ordered Sn₀.₃₇₅Ge₀.₆₂₅ [P4̄3m], on the lattice of Sn3Si5 by LDA → calculated band gap E_g 0.00 eV
Sn2Si3 [Imm2], +1% biaxial strain in the (100) plane by MACE-MPA-0 (machine-learned potential) → average volume per atom 26.1 Å³ per atom